First-principles data

Cd2SeTe (R3m), (11-20) surface, 8.9 Å film
functional: HSE06@PBE
computed band gap: 2.04 eV

VSeTe (P-3m1), sheet, 2 layers
functional: rev-vdW-DF2
density of states at the Fermi level: 0.194 states/eV per atom
spin polarisation near the Fermi level: -51.76 %
largest spin moment on one atom: 0.851 μB